Ag (space group Fm-3m), kink in the step along [011] on the (100) surface, unreconstructed, from the vicinal (29 -5 3) surface with kinks 11.5 Å apart and terraces 10.4 Å wide
functional: r2SCAN+rVV10 on rescaled PBEsol geometries
remark: this method missed its lab check; not converged with the slab's thickness or the k-mesh
mean thermal kink spacing x0 (independent-kink estimate, 25 °C): 9.8 nm